Simulation summary

Crystal	Space group	Case	Functional	Computed bandgap [eV]
WMoVSe₆	Cm	two-dimensional structure, 1L	HSE06+D3(BJ)	0.76
Zr2PbC	P63/mmc	-	HSEsol	0.00
LiH2N	C2/c	sheet, 3 layers	HSE06+D3	4.10
Cd₃HgS₄	Amm2	-	HSE	1.58
Co3Ni3Cu	P63/m	-	HSE	0.00
TlInF3	I4/mmm	(100) surface, 8.6 Å film	HISS	3.89
BaPt₃	R3̄m	(101̄0) facet, film thickness 3.9 Å	HSE	0.00
TaGa2Al	I4/mmm	(100) surface, 11.4 Å film	HSE	0.00
Ti3MoCo2Si3	Amm2	-	HSE	0.00
ScAuSn	P6₃mc	(101̄0) facet, film thickness 15.7 Å	GAM	0.00
MgCd3S4	P-4m2	-	HSE	2.56
Sc2MnRh3	Cmmm	-	optB88-vdW	0.00